Computed values

When Sn2SeS3 (space group Pm) is calculated with r2SCAN+rVV10 and r2SCAN (remark: signs depend on the cell's orientation), the d11 coefficient is 1.5 pC/N, the d12 coefficient is -0.1 pC/N, the d13 coefficient is -0.1 pC/N, the d15 coefficient is 0.3 pC/N, the d24 coefficient is 1.5 pC/N and the d26 coefficient is 3.6 pC/N.
When Mg2Cd2Te3Se (space group C2) is calculated with r2SCAN+rVV10 and r2SCAN (remark: signs depend on the cell's orientation), the d34 coefficient is 6.7 pC/N and the d36 coefficient is 4.4 pC/N.
When B2SeS2 (space group I41md) is calculated with r2SCAN meta-GGA (remark: signs depend on the cell's orientation), the d15 coefficient is 1.1 pC/N, the d31 coefficient is 0.1 pC/N and the d33 coefficient is -1.9 pC/N.
When Hf2P2O12S (space group Cc, No. 9) is calculated with r2SCAN meta-GGA (remark: signs depend on the cell's orientation), the d11 coefficient is 0.9 pC/N, the d12 coefficient is -0.1 pC/N, the d13 coefficient is -0.4 pC/N, the d15 coefficient is -0.9 pC/N, the d24 coefficient is 1.8 pC/N and the d26 coefficient is 1.2 pC/N.
When PrKP4O12 (space group P2_1, No. 4) is calculated with r2SCAN meta-GGA (remark: signs depend on the cell's orientation), the d14 coefficient is -3.8 pC/N, the d16 coefficient is 0.6 pC/N, the d21 coefficient is -1.9 pC/N, the d22 coefficient is -4.4 pC/N, the d23 coefficient is 2.3 pC/N and the d25 coefficient is -3.5 pC/N.
When HfPtMnO6 (space group P4_2nm, No. 102) is calculated with r2SCAN+U and HSE06 (remark: signs depend on the cell's orientation), the d15 coefficient is -1.9 pC/N, the d31 coefficient is -0.8 pC/N and the d33 coefficient is 2.0 pC/N.
We ran r2SCAN meta-GGA on β-Li3PO4 (remark: signs depend on the cell's orientation) and found that its d15 coefficient is -4.2 pC/N, its d24 coefficient is -5.3 pC/N, its d31 coefficient is -3.3 pC/N, its d32 coefficient is -2.6 pC/N and its d33 coefficient is 6.1 pC/N.
When TbTlP2Se6 (space group P2_1, No. 4) is calculated with r2SCAN+rVV10 and r2SCAN (remark: signs depend on the cell's orientation), the d34 coefficient is -3.3 pC/N and the d36 coefficient is -1.0 pC/N.
We ran r2SCAN meta-GGA on Ga2Ba2SiO7 (space group P2_1, No. 4) (remark: signs depend on the cell's orientation) and found that its d14 coefficient is -0.2 pC/N, its d16 coefficient is 0.6 pC/N, its d21 coefficient is 0.0 pC/N, its d22 coefficient is 0.2 pC/N, its d23 coefficient is 0.0 pC/N and its d25 coefficient is 3.7 pC/N.
When Ti3O3N2 (space group Cm) is calculated with r2SCAN meta-GGA (remark: signs depend on the cell's orientation), the d11 coefficient is 0.1 pC/N, the d12 coefficient is 1.7 pC/N, the d13 coefficient is -0.1 pC/N, the d15 coefficient is 0.0 pC/N, the d24 coefficient is 1.1 pC/N and the d26 coefficient is 4.2 pC/N.
We ran r2SCAN meta-GGA on GaBiO3 (space group R3c, No. 161) (remark: signs depend on the cell's orientation) and found that its d15 coefficient is 308 pC/N, its d22 coefficient is 106 pC/N, its d31 coefficient is 5.5 pC/N and its d33 coefficient is 16.6 pC/N.
We ran r2SCAN+rVV10 and r2SCAN on CuAu-ordered AlCuSe2 (remark: signs depend on the cell's orientation) and found that its d15 coefficient is 2.1 pC/N and its d31 coefficient is 0.3 pC/N.
We ran r2SCAN+U and HSE06 on Ni3MgCa4Si8O24 (space group C2, No. 5) (remark: signs depend on the cell's orientation) and found that its d14 coefficient is -0.6 pC/N, its d16 coefficient is -0.1 pC/N, its d21 coefficient is 0.1 pC/N, its d22 coefficient is -0.3 pC/N, its d23 coefficient is 0.1 pC/N and its d25 coefficient is -0.1 pC/N.
When Ga5P3Se3 (space group Pmm2, No. 25) is calculated with r2SCAN meta-GGA (remark: signs depend on the cell's orientation), the d15 coefficient is 4.1 pC/N, the d24 coefficient is 3.2 pC/N, the d31 coefficient is 1.1 pC/N, the d32 coefficient is 0.5 pC/N and the d33 coefficient is -0.3 pC/N.
When ZnCu2GeTe2S2 (space group C2, No. 5) is calculated with r2SCAN meta-GGA (remark: signs depend on the cell's orientation), the d14 coefficient is -1.9 pC/N, the d16 coefficient is 1.5 pC/N, the d21 coefficient is 0.2 pC/N, the d22 coefficient is 0.1 pC/N, the d23 coefficient is 0.1 pC/N and the d25 coefficient is -3.6 pC/N.
When Bi5Gd3O12 (space group I-43m, No. 217) is calculated with r2SCAN and HSE06 (remark: signs depend on the cell's orientation), the d14 coefficient is 5.7 pC/N.
When BiCaO3 (space group R3, No. 146) is calculated with r2SCAN meta-GGA (remark: signs depend on the cell's orientation), the d11 coefficient is -7.8 pC/N, the d14 coefficient is -4.3 pC/N, the d15 coefficient is 7.9 pC/N, the d22 coefficient is -3.6 pC/N, the d31 coefficient is 2.9 pC/N and the d33 coefficient is 3.6 pC/N.
When CaFeVP4O14 (space group P1, No. 1) is calculated with r2SCAN+U and HSE06 (remark: signs depend on the cell's orientation), the d11 coefficient is -0.3 pC/N, the d12 coefficient is -2.2 pC/N, the d13 coefficient is 3.3 pC/N, the d14 coefficient is 0.9 pC/N, the d15 coefficient is -3.3 pC/N and the d16 coefficient is 5.0 pC/N.
We ran r2SCAN meta-GGA on ordered Ge0.1875Si0.8125 (space group P1, No. 1) (remark: signs depend on the cell's orientation) and found that its d21 coefficient is 0.0 pC/N, its d22 coefficient is 0.0 pC/N, its d23 coefficient is 0.0 pC/N, its d24 coefficient is 0.0 pC/N, its d25 coefficient is 0.0 pC/N and its d26 coefficient is 0.0 pC/N.
We ran r2SCAN meta-GGA on Ag2In2GeS6 (space group Cc) (remark: signs depend on the cell's orientation) and found that its d31 coefficient is 0.1 pC/N, its d32 coefficient is 5.3 pC/N, its d33 coefficient is -8.5 pC/N and its d35 coefficient is -7.6 pC/N.
We ran r2SCAN+U+rVV10 and HSE06 on nchwaningite (Mn2SiO3(OH)2·H2O) (remark: signs depend on the cell's orientation) and found that its d15 coefficient is 5.0 pC/N, its d24 coefficient is 2.9 pC/N, its d31 coefficient is 2.0 pC/N, its d32 coefficient is 1.5 pC/N and its d33 coefficient is 0.4 pC/N.
When MgMnCr4Se8 (space group F-43m) is calculated with r2SCAN and HSE06 (remark: signs depend on the cell's orientation), the d14 coefficient is -2.6 pC/N.
When Th3P4 (space group I-43d, No. 220) is calculated with r2SCAN meta-GGA (remark: signs depend on the cell's orientation), the d14 coefficient is -8.3 pC/N.
When TaHo3O7 (space group C222_1, No. 20) is calculated with r2SCAN meta-GGA (remark: signs depend on the cell's orientation), the d14 coefficient is -1.2 pC/N, the d25 coefficient is 0.4 pC/N and the d36 coefficient is -3.5 pC/N.
We ran r2SCAN meta-GGA on Cu6TaVSe8 (space group P-4m2) (remark: signs depend on the cell's orientation) and found that its d15 coefficient is -5.9 pC/N and its d31 coefficient is -3.0 pC/N.
When YAs3O9 (space group Cc) is calculated with r2SCAN meta-GGA (remark: signs depend on the cell's orientation), the d11 coefficient is 0.0 pC/N, the d12 coefficient is -2.7 pC/N, the d13 coefficient is -1.7 pC/N, the d15 coefficient is -0.3 pC/N, the d24 coefficient is 9.9 pC/N and the d26 coefficient is 2.1 pC/N.
We ran r2SCAN meta-GGA on AlAgSiO4 (space group I-4, No. 82) (remark: signs depend on the cell's orientation) and found that its d14 coefficient is -5.4 pC/N, its d15 coefficient is -2.4 pC/N, its d31 coefficient is -2.1 pC/N and its d36 coefficient is -6.1 pC/N.
We ran r2SCAN+U and HSE06 on SnMn2NiO6 (space group P1, No. 1) (remark: signs depend on the cell's orientation) and found that its d31 coefficient is -2.3 pC/N, its d32 coefficient is 0.7 pC/N, its d33 coefficient is 1.0 pC/N, its d34 coefficient is 2.7 pC/N, its d35 coefficient is 0.0 pC/N and its d36 coefficient is -0.8 pC/N.
When TaGaO4 (space group I4_1md, No. 109) is calculated with r2SCAN meta-GGA (remark: signs depend on the cell's orientation), the d15 coefficient is -3.7 pC/N, the d31 coefficient is 0.3 pC/N and the d33 coefficient is -2.3 pC/N.
When CuGaSeS (space group Cc) is calculated with r2SCAN meta-GGA (remark: signs depend on the cell's orientation), the d31 coefficient is -0.1 pC/N, the d32 coefficient is 0.1 pC/N, the d33 coefficient is 0.0 pC/N and the d35 coefficient is 0.1 pC/N.
We ran r2SCAN meta-GGA on half-Heusler BiNiDy (remark: signs depend on the cell's orientation) and found that its d14 coefficient is 4.3 pC/N.
When Ga2ZnGeN4 (space group I-42m, No. 121) is calculated with r2SCAN meta-GGA (remark: signs depend on the cell's orientation), the d14 coefficient is -2.4 pC/N and the d36 coefficient is -2.3 pC/N.